RPBE ΔSCF on r2SCAN+rVV10 geometries run on Ru(0001), with a quarter layer of O in hcp hollows (2×2), surface Ru atom (bonded to 9 Ru, and to O of the adsorbate; 1.2 Å below the adsorbate-free surface's top heavy atom) beside intact adsorbed O3, coverage 0.99 per nm² (remark: at best metastable, as a reacted form is lower) finished: core-level Ru 3d5/2 binding energy (from the Fermi level, calibrated to one measured line) = 279.94 eV, core-level Ru 3d5/2 binding-energy shift (relative to the substrate's own line) = -0.06 eV